{"compound": "CaBeF₄", "space_group": "P2₁/c", "method": "r²SCAN", "electronic part of the relative permittivity at the r²SCAN level": 2.09}